Simulation summary

We ran HSE12s on monoclinic Nb3MoWAl [Cm] and found that its V/N is 16.7 Å^3/atom. When tetragonal YV2Al4 [I4/mmm] is calculated with r2SCAN, the V/N is 16.7 Å^3/atom. We ran r2SCAN on monoclinic Zn3Cd2HgTe6 [Cm] and found that its V/N is 31.9 Å^3/atom. We ran MACE-MPA-0+D3(BJ) (machine-learned potential) on monoclinic InAlTe2S [Cm] and found that its V/N is 28.3 Å^3/atom. When monoclinic Bi2InS4I [C2/m] is calculated with HSE06, the V/N is 28.0 Å^3/atom. We ran PBEsol on monoclinic ZrTi3Nb3 [P21/m] and found that its V/N is 17.7 Å^3/atom. When orthorhombic MgRh2In [Cmcm] is calculated with r2SCAN, the V/N is 15.6 Å^3/atom. When tetragonal BaCa3Pd [I4mm] is calculated with PET-OMat-S (machine-learned potential), the V/N is 40.1 Å^3/atom. When tetragonal RuPt8 [I4/mmm] is calculated with vdW-DF2 (remark: doubtful: the cells may be in different spin or electronic states, so their differences needn't come from the stated change), the V/N is 17.1 Å^3/atom. We ran PBEsol on tetragonal Y2RuF2 [I4/mmm] and found that its V/N is 15.8 Å^3/atom. We ran PET-OMat-S (machine-learned potential) on IrPt2Sn4 [R-3m] and found that its V/N is 21.6 Å^3/atom. When cubic Mn4Rh8Al3Si [Pm-3m] is calculated with SevenNet-0 (machine-learned potential), the V/N is 13.8 Å^3/atom.